First-principles data

Q: What does LDA+U give for a (001)-oriented AgDyTe2 surface (P-42_1m, tetragonal) (4.7 Å film)?
A: The total magnetic moment per atom is 1.25 μB per atom.

Q: What does DFT-PBEsol give for Cs4La4SeS3Te4 (R3m, rhombohedral)?
A: The polycrystalline shear wave velocity is 1.856 km s⁻¹ and the Debye characteristic temperature from elastic data is 185.1 K.

Q: What does hybrid DFT (HSE06) give for SrLaBiZrO6 (R3)?
A: The ΔHf is -2.86 eV atom⁻¹.

Task: estimate the HSE12s result for a (0001)-oriented Sn4CuNi2 surface (R-3m, rhombohedral) (8.6 Å film).
Answer: calculated E_gap 0.00 eV

Task: estimate the PET-OMat-S (machine-learned potential) result for Zn12CuAg3 (P4/mmm, tetragonal).
Answer: B0 80 GPa

Q: What does hybrid DFT (HSE06) give for a (100)-cut slab of Cu2SrAs2 (about 11 Å thick (on the ordered crystal's own axes))?
A: The work function is 4.03 eV.

Q: What does DFT (LDA) give for YAlCO (P63mc)?
A: The CBM effective mass is 0.47 m_0.

Task: estimate the DFT (LDA) result for a (100)-oriented CuAgMg surface (P4/nmm, tetragonal) (7.6 Å film).
Answer: calculated E_gap 0.00 eV

Q: What does hybrid DFT (HSE06) give for a neutral Ge vacancy (site 1 of 4) in Ni3RhGe4 (Pm, monoclinic) (32-atom cell)?
A: The density of states N(E) averaged over approximately EF ± 0.4 eV is 0.284 states/eV per atom.

Task: estimate the DFT-PBEsol result for the (101) surface of MgHf4In5 (P4/mmm) (12.2 Å film).
Answer: work function 3.76 eV

Q: What does OFR2 give for a neutral Zr vacancy in Y2ZrInO (P4/mmm) (30-atom cell)?
A: The density of states N(E) averaged over approximately EF ± 0.4 eV is 0.672 states/eV per atom.

Task: estimate the hybrid DFT (HSE06) result for a neutral Sb antisite on the Rh site in RhVSb (F-43m, cubic) (24-atom cell).
Answer: density of states N(E) averaged over approximately EF ± 0.4 eV 0.262 states/eV per atom, spin polarization near the Fermi level 32.88 %, cell spin magnetic moment 14.46 μ_B and largest on-site spin moment 1.985 μ_B

Q: What does DFT (LDA) give for Sr9Al8SnSi18 (C2/m) (far pair)?
A: The density of states N(E) averaged over approximately EF ± 0.4 eV is 0.234 states/eV per atom.

Q: What does hybrid DFT (HSE06) give for a Co atom occupying a Fe lattice site (site 2 of 2) in SnTlFe2O6 (R3, rhombohedral) (1 in 8)?
A: The largest on-site spin moment is 4.085 μ_B.

Q: What does hybrid DFT (HSE06) give for a (100)-oriented LaTeSe2O surface (P4/nmm, tetragonal) (8.2 Å film)?
A: The calculated E_gap is 0.00 eV.

Q: What does DFT-PBEsol give for GaPt8 (I4/mmm, tetragonal)?
A: The B0 is 271 GPa.